Simulation summary

## W6Mo in R-3, +1.5% biaxial strain in the (0001) plane
GGA-PBE results
energy difference ΔE with respect to the unstrained lattice: 11.68 meV per atom
mean biaxial stress (tension positive): 7.703 GPa

## H4MgZnO4 in No. 12, under uniaxial strain of +0.75% in the [010] direction
PET-OMat-S+D3(BJ) (machine-learned potential) results
energy difference ΔE with respect to the unstrained lattice: 0.191 meV per atom
σ_uniaxial (tensile > 0): 1.004 GPa

## RuCoPdSi6 in I4mm, +2.4% biaxial strain in the (110) plane
PET-OMat-S (machine-learned potential) results
energy difference ΔE with respect to the unstrained lattice: 7.750 meV per atom
mean biaxial stress (tension positive): 3.742 GPa

## Fe3LaBa2O9 in No. 164, under uniaxial strain of -1% in the [11-20] direction
PET-OMat-S (machine-learned potential) results
energy difference ΔE with respect to the unstrained lattice: 0.820 meV per atom
σ_uniaxial (tensile > 0): -2.117 GPa